Computed values

Q: What does r2SCAN+rVV10 give for cation-codoped polar orthorhombic Hf0.5Zr0.5O2 containing Ba (6.25% of cation sites) and Ta (12.5% of cation sites) (stress-free, one quasi-random Hf13Zr13Ta4Ba2O64 cell)?
A: The average Z*_Born(Ta) is 6.22 e, the average Z*_Born(Hf) is 5.30 e, the average Z*_Born(Zr) is 5.35 e, the average Z*_Born(Ba) is 2.88 e and the average Z*_Born(O) is -2.64 e.

Q: What does r2SCAN+rVV10 give for cation-codoped polar orthorhombic ZrO2 containing Ba (3.12% of cation sites) and Ta (6.25% of cation sites) (stress-free, one quasi-random Zr29Ta2BaO64 cell)?
A: The average Z*_Born(Ta) is 6.31 e, the average Z*_Born(Zr) is 5.39 e, the average Z*_Born(Ba) is 2.91 e and the average Z*_Born(O) is -2.68 e.

Q: What does r2SCAN+rVV10 give for monoclinic (P21/c) ZrO2 with Ca on 3.12% of the cation sites and Ta on 6.25% of the cation sites (stress-free, one quasi-random Zr29Ta2CaO64 cell)?
A: The average Z*_Born(Ta) is 6.30 e, the average Z*_Born(Zr) is 5.31 e, the average Z*_Born(Ca) is 2.54 e and the average Z*_Born(O) is -2.64 e.

Q: What does r2SCAN+rVV10 give for P21/c monoclinic HfO2 with cation-site Ta (3.12%) and anion-site N (1.56%) (stress-free, one quasi-random Hf31TaO63N cell)?
A: The average Z*_Born(Ta) is 5.94 e, the average Z*_Born(Hf) is 5.15 e, the average Z*_Born(O) is -2.58 e and the average Z*_Born(N) is -3.16 e.

Task: estimate the r2SCAN+rVV10 result for P21/c monoclinic HfO2 with cation-site Ta (12.5%) and anion-site N (6.25%) (stress-free, one quasi-random Hf28Ta4O60N4 cell).
Answer: average Z*_Born(Ta) 6.03 e, average Z*_Born(Hf) 5.19 e, average Z*_Born(O) -2.61 e and average Z*_Born(N) -3.16 e